Computed values

formula & symmetry & system & method & remark & result \\
\hline
pristine Pt(111) compared to a-HfO2 with a surface OH density of 6.7 per nm² & - & initial uptake of tetrakis(dimethylamido)hafnium after the inhibitor trimethoxy(propyl)silane (100 Pa; a layer with a one-molecule gap in each cell wherever it stays), at 10 Pa precursor & transition-state theory on optB88-vdW//r2SCAN+rVV10 (no better than guessing on published processes) & r2SCAN+rVV10 missed its lab check on sticking probabilities; first steps on ideal surfaces, not a film's selectivity; one patch of a glass that a learned potential made; the limits are for a further step that takes 1 s or no time; this approach missed its lab check on selectivity; uptake on Pt(111) is rough & lower limit of log10 of the uptake rate on Pt(111) over that on HfO2 (150 °C) 2.5; upper limit of log10 of the uptake rate on Pt(111) over that on HfO2 (150 °C) 7.7 \\
an adatom of H on the S face on free-standing monolayer MoSSe (Janus 2H) & - & - & rev-vdW-DF2 & not checked against measurements & formation energy when neutral (from H2 gas) 1.57 eV \\
wurtzite Al0.75Sc0.25N with Ga on 8.33% of the cation sites & - & (0001) film at -1% biaxial strain, one quasi-random Al32Sc12Ga4N48 cell & r2SCAN+rVV10 & - & effective coordination number of N 3.8; mean bond length of N 1.926 Å \\
reactant complex of the gas-phase reaction Ru(C2H5)Cp(CO)2 + Si(OH)(OSiH3)3 → RuCp(OH)(CO)2 + Si(OSiH3)3(CH2CH3) & - & singlet; second reactant: a molecular model of a lone silanol; surface modeled: silica & PBE0-D3(BJ)//ωB97X-D3(BJ) & not checked against measurements & enthalpy at 298 K relative to the separated reactants -31.1 kJ/mol \\
interstitial O in amorphous In-Ga-Zn-O with an In:Ga:Zn atomic ratio of 3:2:1 & - & mean over sites, Fermi level at the conduction band minimum, against ½O2 & HSE06 & a learned potential made the glass; not checked against measurements, and a related check on crystals missed & formation energy (charge 0) 0.91 eV; formation energy (charge -2) -0.70 eV \\
aqueous cleavage of the Zn-O bond of Zn(OH)(H2O)2-OSn(OH)3 (a cluster model of an oxide of In, Ga, Zn or Sn, such as IGZO or ITO) by HF with H3O⁺ & - & pathway with the new ligand coordinating to the metal first, 3 additional explicit waters, preformed etchant complex at 1 mol/L & ωB97M-V/C-PCM//B3LYP-D4 & this method missed its lab check; the metal has fewer neighbors than in many solids, so may react far more easily than its film; the metal may hold too few waters; ωB97M-V's barriers on metals are below measured ones; forms with a further bridge, which can be much lower, were left out & Gibbs energy barrier at 25 °C (largest rise from the reactants or any minimum reached first) 16.2 kJ/mol; log10 of the Eyring rate per bond in s⁻¹ (25 °C, 1 mol/L of preassociated etchant) 10.0 \\
(2×2)-O_fcc/Ir(111) at θ_O = 0.25 & - & surface Ir atom (bonded to 9 Ir, and to O of the adsorbate; 1.2 Å below the adsorbate-free surface's top heavy atom) beside intact adsorbed OH, adsorption density 0.98 nm⁻² & r2SCAN ΔSCF on r2SCAN+rVV10 geometries & - & core-level Ir 4f7/2 binding energy (from the Fermi level, calibrated to one measured line) 60.78 eV; core-level Ir 4f7/2 binding-energy shift (relative to the substrate's own line) -0.02 eV; initial-state part of the Ir 4f7/2 shift (relative to the substrate's own line) -0.05 eV; final-state (screening) part of the Ir 4f7/2 shift (relative to the substrate's own line) 0.03 eV \\
free pair of neutral technetium and lanthanum atoms & - & head-on approach along the lowest potential curve found, at the stated c.m. energy & scalar-relativistic LDA & not checked against measurements & distance of closest approach (at 1 eV) 1.660 Å; distance of closest approach (at 3 eV) 1.626 Å; distance of closest approach (at 10 eV) 1.536 Å; distance of closest approach (at 30 eV) 1.393 Å; distance of closest approach (at 100 eV) 1.180 Å; distance of closest approach (at 300 eV) 0.960 Å \\
half-Heusler MgAuSn & - & (001) single crystal, transport along [110], fully diffuse surface scattering (p = 0) & r2SCAN + a Boltzmann size-effect model & not checked against measurements; its bulk resistivity comes from a calculation that missed its lab check & thin-film resistivity at 295 K (5 nm thick) 18.2 μΩ cm; thin-film resistivity at 295 K (10 nm thick) 13.3 μΩ cm; thin-film resistivity at 295 K (20 nm thick) 10.4 μΩ cm \\
gaseous MgH⁻ & - & singlet, anion of: magnesium monohydride & ωB97X-D3(BJ) & - & zero-point energy 0.067 eV; harmonic wavenumber 1077 cm-1 \\
NiSi & Pnma & Pt migration by the interstitial mechanism, axes b < a < c & RPBE on r2SCAN geometries & not checked against measurements & migration barrier (along [010]) 2.60 eV; migration barrier (within the (100) plane) 2.73 eV; migration barrier (in all three dimensions) 2.79 eV; solution energy at the highest saddle (against bulk Pt) 2.97 eV; energy of the true interstitial above the lowest form, where it takes a host atom's site 1.66 eV; migration barrier as a true interstitial, never resting on a host atom's site 0.95 eV \\
gaseous RuMeCl2⁻ & - & triplet, anion of: dichloro(methyl)ruthenium & B2GP-PLYP-D3(BJ)//ωB97X-D3(BJ) & - & electronic energy of the quintet relative to the triplet 0.47 eV \\